First-principles data

HSE06 on r2SCAN geometries predicts that an O atom (bonded to 2 Ga and 1 Zn; 3.42 Å from the defect) at an O vacancy holding one H (charge +1; as H on metal; the missing O was bonded to 1 Ga and 2 Zn; nearest metals Zn at 1.9 Å, Zn at 2.1 Å, Ga at 2.1 Å, Zn at 2.8 Å and In at 3.3 Å) in InGaZnO4 in the amorphous phase (remark: such values missed their lab check; a learned potential made the glass; includes a lasting rearrangement of the glass) has an oxygen-17 quadrupolar coupling C_Q of 5.01 MHz.
transition-state theory on optB88-vdW//r2SCAN+rVV10 gives the reaction Ru(tmm)(CO)3 → Ru(tmm)(CO)2* + CO* (Ru(tmm)(CO)3 = tricarbonyl(trimethylenemethane)ruthenium) at a full inhibitor layer of acetic acid (bound by AcOH → C2H3O2* + ½ H2; 7.4 per nm²) on bare W(110) surface (1.48 nm² surface unit cell, gas-phase pressure of 10 Pa) (remark: not checked against measurements; from a constrained structure, not a true saddle; the final products' energy is unknown; with estimated vibrations) a log₁₀ of the net reaction rate per surface site (s⁻¹) at 150 °C, side reactions ignored of -81.8, a log₁₀ of the net reaction rate per surface site (s⁻¹) at 250 °C, side reactions ignored of -66.8 and a log₁₀ of the net reaction rate per surface site (s⁻¹) at 350 °C, side reactions ignored of -56.6.
r2SCAN+rVV10 gives the reaction O-[C4H12NSi]* + Ru(acac)3 → O-Ru(acac)2* + [C4H12NSi]acac (Ru(acac)3 = tris(acetylacetonato)ruthenium) at a full inhibitor layer of bis(dimethylamino)dimethylsilane (bound by SiMe2(NMe2)2 + H* → SiC4H12N* + C2H7N; 2.1 per nm²) on non-crystalline SiO2 with 4.1 surface OH groups per square nanometer (simulation cell cross-section 1.45 nm²) (remark: one patch of a glass that a learned potential made; the slab has a lower form) a shorter forming-or-breaking Si-O distance at the TS of 1.82 Å, a TS Si···O distance, longer reacting contact of 2.09 Å, a rTS(Ru–O), shortest of 3 reacting contacts of 2.01 Å and a largest of 3 reacting Ru–O interatomic distances at the saddle point of 3.54 Å.
ωB97X-D3(BJ) gives the TS for gas-phase activation of H2 by Rh(CH2CHCH2)(CO)2 via oxidative addition to form RhH2(CH2CHCH2)(CO)2 (step 1 of 2 on the singlet surface) an interatomic distance for the H–H bond that undergoes cleavage of 0.80 Å, a Mayer bond order of the H-H bond cleaved in the reaction of 0.80, a r(Rh–H) for the shorter of the bonds formed in the reaction of 1.95 Å, a Mayer BO of the shorter Rh-H bond created by the reaction of 0.20, a Rh···H separation for the longer bond made in the reaction of 1.99 Å and a rhodium–hydrogen Mayer bond order for the longer bond formed during the reaction of 0.19.
harmonic transition-state theory on optB88-vdW//rev-vdW-DF2 predicts that the reaction Ir(Me-amd)* + H* → Ir* + HMe-amd* on Si-terminated IrSi(011) (axes b < a < c) (HMe-amd: N,N'-dimethylacetamidine, Me-amd: N,N'-dimethylacetamidinate) (remark: the same calculation in rev-vdW-DF2 missed its lab check on barriers; the saddle is only one stage's, and another may be higher; a lower minimum lies just before the saddle; DFT didn't follow the whole path) has a log10 of the forward rate coefficient in s⁻¹ per surface site at 200 °C, for unit coverages of the reactants of 2.6, a log10 of the forward rate coefficient in s⁻¹ per surface site at 300 °C, for unit coverages of the reactants of 4.4 and a log10 of the forward rate coefficient in s⁻¹ per surface site at 400 °C, for unit coverages of the reactants of 5.6.
r2SCAN+rVV10 on rescaled rev-vdW-DF2 geometries predicts that B substituting for one Ti atom 4.2 Å beneath the Si-terminated (021) surface of C49-TiSi2 (axes a < c < b, B relaxes off the site) (remark: the same calculation in rev-vdW-DF2 missed its lab check on pure metals; the real surface would probably be partly covered by its own adatoms; metastable, as a structure with a displaced host atom lies lower) has a formation energy of substitutional B at the Ti site relative to BH3(g) − 3/2 H2(g) and Ti(s) of 3.67 eV.
PBE0-D3(BJ)//ωB97X-D3(BJ) gives WO2Cl2 + SiH4 → WO2(SiH3)Cl + HCl (silylation, gas phase) (remark: not checked against measurements) an activation enthalpy ΔH‡ at 298 K for the singlet pathway from isolated reactants of 149.3 kJ/mol.
DD-RSH-CAM predicts that oxygen incorporated on the selenium sublattice (O_Se) in 2H-MoSe2 has an only stable charge state q of 0.00 e.
DD-PBE0 on HSE06 geometries predicts that a magnesium–oxygen divacancy (V_Mg–V_O) in MgO (charge +1, spin 1/2, about C4v symmetry, nucleus: O with 5 Mg at 2.02 to 2.06 Å, 3.07 Å from the atom with the most spin, mean of 4 alike) has a ¹⁷O hyperfine coupling (Axx + Ayy + Azz)/3 of -2.58 MHz, an anisotropic ¹⁷O hyperfine coupling constant b (A∥ = a + 2b) of -3.08 MHz, a ¹⁷O CQ of -0.87 MHz and a ∫(ρ↑ − ρ↓) dV over the atom's Voronoi cell of 0.016 electrons.
rev-vdW-DF2//r2SCAN+rVV10 predicts that the reaction HCOOH → O2CH* + H* (by O-H scission) on non-crystalline Al2O3 with 7.2 surface OH groups per square nanometer (simulation cell cross-section 1.11 nm²) (remark: r2SCAN+rVV10 missed its lab check on barriers; includes a surface proton's move; one patch of a glass that a learned potential made; the slab has a lower form) has an ETS − EIS, with the adsorbed state as initial state (IS) of 0.18 eV.
r2SCAN-D4//ωB97X-D3(BJ) gives the gas-phase electron-impact dissociative ionization BiOF + e⁻ → O⁺ + BiF + 2e⁻ (remark: not checked against measurements) a thermochemical threshold at 0 K of 17.36 eV.
PBEsol (partly with r2SCAN force constants) + T-matrix and Boltzmann transport predicts that silicon on a lattice site (Si_C) in C (Fd-3m) (with 1 × 10²⁰ cm⁻³ of charge-neutral defects) (remark: the same calculation in r2SCAN missed its lab check) has a phonon thermal conductivity kph at room temperature for a Casimir length of 20 nm of 65.5 W m-1 K-1, a phonon thermal conductivity kph at room temperature for a Casimir length of 100 nm of 186 W m-1 K-1 and a phonon thermal conductivity kph at room temperature for a Casimir length of 1000 nm of 437 W m-1 K-1.
r²SCAN gives the aluminum-nitrogen pair (Al_Hf–N_O) in HfO4Zr (Pc) (ordered alloy, ground-state structure in each charge state) (remark: the pair may not be bound; not checked against measurements) a relaxation volume for q = -2, EF at the VBM of 0.6 Å^3, an Ω_rel for q = -2 with EF at the conduction-band minimum of -3.6 Å^3, a formation energy shift per percent of tensile biaxial (001) strain, q = -2, at EF = EV of 43 meV/% and a strain derivative of the defect formation energy under uniaxial tension along [100], charge state -2, Fermi level at the VBM of 46 meV/%.
HSE predicts that the oxygen-vacancy pair (O_C–V_C) in 4H-CSi (4H polytype, charge -1, spin 1/2, on the hexagonal site of C and the quasi-cubic site of C, about Cs symmetry, nucleus: C with 4 Si at 1.86 to 1.93 Å, 3.91 Å from the atom with the most spin) has a carbon-13 contact hyperfine coupling of 13.9 MHz, a b(¹³C) (where A∥ = a + 2b) of -0.14 MHz, a ∫(ρ↑ − ρ↓) dV over the atom's Voronoi cell of 0.003 electrons and a s-orbital spin population in the atom's PAW sphere of 0.002 electrons.
LDA gives the tetragonal (P42/nmc) phase of HfO2 with cation-site Sc on 3.12% of cation sites and anion-site F on 1.56% of anion sites (fully relaxed Hf31ScO63F supercell, one special quasi-random structure) (remark: not checked against measurements) a ⟨ε∞⟩ of 5.18.
r2SCAN-D4//ωB97X-D3(BJ) gives dissociative electron capture by gaseous AlBrI to give AlBr + I⁻ (remark: not checked against measurements) a thermochemical threshold at 0 K of -1.07 eV.
DD-RSH-CAM gives interstitial Mg in B-Ta2O5 (C2/c) (remark: a lower state may be missing; this method missed its lab check on levels) a full width at half maximum of the emission band at room temperature for hole capture at charge +1 of 0.66 eV.
r²SCAN predicts that an H atom (neighbours Ga at 1.66 Å (which has 4 O), In at 1.92 Å (5 O); nearest O at 2.50 and 2.65 Å; H at 2.29 Å) at an O vacancy holding two H (charge 0; as two H on metals; the missing O was bonded to 3 In and 1 Ga; nearest metals Ga at 1.8 Å, In at 2.3 Å, In at 2.7 Å, In at 2.7 Å and In at 3.4 Å) in amorphous In-Ga-Zn-O (In:Ga:Zn = 3:1:1) (remark: such values missed their lab check, which had only other elements; a learned potential made the glass) has a ²H NMR quadrupolar coupling parameter C_Q of 0.074 MHz and a quadrupolar asymmetry parameter ηQ of 0.14.
r²SCAN predicts that interstitial iron (Fe_i) in cubic BP (remark: a lower state may be missing) has a number of singly occupied orbitals in the +1 charge state of 3, a number of singly occupied orbitals in the 0 charge state of 2, a Fe site-projected magnetic moment inside the PAW augmentation sphere, defect charge +1 of 2.13 μ_B and a Fe site-projected magnetic moment inside the PAW augmentation sphere, defect charge 0 of 1.61 μ_B.
optB88-vdW//rev-vdW-DF2 predicts that the aluminum acetylacetonate species Al(acac)(CH3) on Ni(111) (acac: acetylacetonate) (remark: the same calculation in rev-vdW-DF2 missed its lab check) has a formation energy (reference phases: Al(s), CH4(g), H2O(g), H2(g)) of 2.04 eV.
B2GP-PLYP-D3(BJ)//ωB97X-D3(BJ) predicts that the gas-phase electron-impact dissociative ionization e + WH2Cl3 → WH2Cl2⁺ + Cl + 2e (remark: not checked against measurements; a structure keeps a stray imaginary mode) has a thermochemical threshold at 0 K of 11.72 eV.
LAK on r2SCAN geometries predicts that a Ga atom (neighbours O at 1.82, 1.85 and 1.86 Å; nearest metal Ga at 3.04 Å; 1.89 Å from the defect) with the most spin in its sphere at an O vacancy holding one H (charge 0; as H on metal; the missing O was bonded to 2 Ga and 1 Zn; nearest metals Ga at 1.9 Å, Zn at 2.5 Å, Ga at 2.7 Å, Zn at 3.1 Å and Zn at 3.2 Å) in amorphous In-Ga-Zn-O (In:Ga:Zn = 1:1:2) (remark: a learned potential made the glass; this form is never the stable one in HSE06) has a s-orbital spin population in the atom's PAW sphere of 0.109 electrons, a spin-up minus spin-down p occupancy of the atom's PAW sphere of 0.111 electrons and a spin-up minus spin-down d occupation in the atom's PAW sphere of 0.003 electrons.
r²SCAN predicts that copper impurity atoms dissolved in Hf (P6_3/mmc) (remark: this method missed its lab check on differences between solutes) has an activation energy for vacancy-mediated diffusion at equilibrium, referenced to the most stable site of 3.24 eV.
ωB97M-V without VV10//ωB97X-D3(BJ) predicts that gaseous SrCp (name: (cyclopentadienyl)strontium) has a μ of 1.32 D.